DFT results

crystal & space group & case & method & remark & result \\
\hline
CaThBr6 & #51 & atomically thin sheet, 1-layer slab & HSEsol+SOC & doubtful: a label or description may not fit the structure that was computed & electron affinity (EA) 4.00 eV \\
rock-salt magnesium selenide & - & Ni_Mg defect, 1 of 27 replaced & mTASK & - & total magnetic moment per cell 1.988 μ_B; largest on-site spin moment 1.559 μ_B \\
RbAgF2 & #166 & (10-10) surface, film 7.1 angstroms in thickness & HSE06 & - & theoretical direct band gap 3.579 eV \\
HfTi2N2 & #71 & (100) surface, film 7.7 angstroms in thickness & PBEsol & - & work function φ 3.33 eV \\
Y5Bi4Se & #87 & (110) surface, film 20.6 angstroms in thickness & r2SCAN & - & γ_surf 0.83 J/m^2 \\
MgCd2CuO4 & #65 & - & SevenNet-0 (machine-learned potential) & - & K_0 135 GPa \\
HgZn2S3 & #156 & (11-20) surface, film 7.8 angstroms in thickness & r2SCAN & - & electron affinity (EA) 4.17 eV \\
Ir3B2 & #43 & - & r2SCAN & - & electronic DOS in a window of about ±0.2 eV centered on the Fermi energy 0.528 states/eV per atom \\
Mg2HgZnTe4 & P-4m2 & Ga substituting for Zn, 1 in 4 & LDA & doubtful: it includes the strain energy of another functional's geometry & substitution energy 0.68 eV \\
Mn3Sb & - & slab cut parallel to the (111) plane, thickness of about 9 Å, with substitution of the outermost Mn by Fe & r2SCAN & - & net spin moment 1.86 μ_B/atom \\
TiVO4 & #29 & Cr_V defect, 12.5% Cr doping & HISS & doubtful: the cells may differ in a second way, such as a distortion that only some of them made, so their differences needn't come from the stated change & theoretical largest E_g near the Fermi energy 3.449 eV; theoretical ε(lowest unoccupied) − ε(highest occupied) 3.449 eV \\
ZrTi5C6 & #12 & (010) surface, film 4.6 angstroms in thickness & LDA & - & electronic DOS in a window of about ±0.2 eV centered on the Fermi energy 0.578 states/eV per atom \\
Sn3Ge4 & #2 & V_Sn^0 defect (site 3 of 3), supercell of 28 atoms & HSE06 & - & electronic DOS in a window of about ±0.4 eV centered on the Fermi energy 0.191 states/eV per atom \\
MgAuZn2 & #139 & (100) surface, film 10.1 angstroms in thickness & r2SCAN & - & work function φ 4.22 eV \\
YZnSn & #194 & Lu_Y defect (next to 6 Zn), 1 of 12 replaced & HSE06 & - & substitution energy 0.39 eV \\
Sc3Ir2NiSn3 & #157 & - & LAK & - & electronic DOS in a window of about ±0.4 eV centered on the Fermi energy 0.277 states/eV per atom \\